Formula & Space group & System & Functional & Remark & Result & experiment \\
\hline
WMn & R-3m & - & MACE-MPA-0 (machine-learned potential) & not the ground state & ΔE relative to Cmmm 235.2 meV per atom & - \\
monoclinic MgZn4O5 & Cm & (100)-plane biaxial strain: -1% & SevenNet-l3i5 (machine-learned potential) & - & E_strain 1.400 meV per atom; average in-plane stress (tensile positive) -1.813 GPa & - \\
L12 Pd3Fe & Pm-3m & - & PBEsol & - & DOS within ~0.2 eV of E_F 0.860 states/eV per atom; mean Fermi velocity ⟨v_F⟩ 2.772 10⁵ m/s; spin polarisation near the Fermi level -47.63 %; largest atomic spin magnetic moment 3.240 μ_B & ordered moment 3.1 μB (ordered, for Fe) \\
monoclinic Y2CdZrO6 & P21/c & +3% strain along the [100] axis, no transverse cell relaxation & PBE & - & σ_uniaxial (tensile > 0) 2.476 GPa & - \\
monoclinic WMoTe4 & P21/m & (001)-plane biaxial strain: +1.6% & PBE+D3(BJ) & - & distance from molybdenum to the furthest atom in its first coordination sphere 2.919 angstrom; out-of-plane strain normal to (001) -1.499 % & - \\
tetragonal Ag2In2IClBr2 & P4mm & - & PET-OMat-S (machine-learned potential) & without LO-TO splitting & highest Γ-point phonon frequency 139 1/cm & - \\
PdNi3Sn2Si2 & Pm & - & PET-OMat-S (machine-learned potential) & - & lowest zone-centre optic mode frequency (negative when imaginary) 74.32 1/cm & - \\
hexagonal LuNi5 & P6/mmm & (11-20)-plane biaxial strain: +2.4% & WC & - & DOS within ~0.2 eV of E_F 1.023 states/eV per atom; spin polarisation near the Fermi level -31.09 %; largest atomic spin magnetic moment 0.359 μ_B & - \\
tetragonal CuO & P42/mmc & sheared by +1.5% between the [110] and [001] axes & MACE-MPA-0 (machine-learned potential) & - & E_strain 0.122 meV per atom; shear stress τ 0.233 GPa & - \\
rhombohedral Zn5SSe4 & R3m & (0001)-plane biaxial strain: -0.5% & PET-MAD-S 1.6+D3(BJ) (machine-learned potential) & - & average volume per atom 21.5 Å3/atom & - \\
w-AlN & - & +2% axial strain in the [11-20] direction & revPBE+D3(BJ) & - & hole eff. mass (directional harmonic avg.) 0.629 m_0; E_strain 3.840 meV per atom; σ_uniaxial (tensile > 0) 5.950 GPa & - \\
tetragonal AlB3N4 & P-4m2 & (110)-plane biaxial strain: +1.5% & LDA & - & hole eff. mass (directional harmonic avg.) 0.799 m_0; E_strain 6.032 meV per atom; average in-plane stress (tensile positive) 9.608 GPa & - \\
FeSi & Fm-3m & - & RPBE & not the ground state & DOS within ~0.2 eV of E_F 1.499 states/eV per atom; mean Fermi velocity ⟨v_F⟩ 2.727 10⁵ m/s; spin polarisation near the Fermi level -58.33 %; largest atomic spin magnetic moment 1.600 μ_B; ΔE relative to P213 737.2 meV per atom & - \\
rhombohedral MgZnO2 & R-3m & (0001)-plane biaxial strain: +2% & GLLB-SC & - & m_e* 0.32 m_0 & - \\
monoclinic ZnWO4 & P2/c & sheared by +3% between the [100] and [010] axes & PBEsol & - & calculated band gap 2.80 eV & - \\
hexagonal MoN & P63/mmc & (0001)-plane biaxial strain: +2% & LDA (VWN) & - & DOS within ~0.2 eV of E_F 0.429 states/eV per atom & - \\
Ga4AlN5 & C2/m & - & PBE & - & mean distance between the gallium site and the 6 closest atoms 2.128 angstrom & - \\
rhombohedral TlBiS2 & R-3m & -3.6% axial strain in the [11-20] direction & LDA & without LO-TO splitting & highest Γ-point phonon frequency 247 1/cm & - \\
TlBPAs & R3m & - & LDA & - & average volume per atom 19.6 Å3/atom & - \\
monoclinic MnCl2 & C2/m & - & r2SCAN0 & - & calculated band gap 6.39 eV & - \\
VMoSe3S & P3m1 & on the lattice of WMoSe3S & HSE06+D3(BJ)-ATM & - & largest atomic spin magnetic moment 1.138 μ_B & - \\
rhombohedral Zn2HfSnO6 & R3 & -1% axial strain in the [0001] direction & HSE06@PBE & - & calculated direct band gap 4.311 eV & - \\
tetragonal AlBN2 & P-4m2 & (110)-plane biaxial strain: +2% & r2SCAN+D3(BJ) & - & m_e* 0.40 m_0 & - \\
rhombohedral GaBAsSb & R3m & - & PET-OMat-S (machine-learned potential) & doubtful: it includes the strain energy of another functional's geometry & heat of formation 0.23 eV atom⁻¹ & - \\